First-principles data

When CsRbIn2I6 (space group Cm) is calculated with DFT (PBEsol), the bulk modulus is 4 GPa.

When MgZn5CdO7 (space group Cm) is calculated with GW (G₀W₀@r2SCAN), the calculated band gap is 2.3 eV.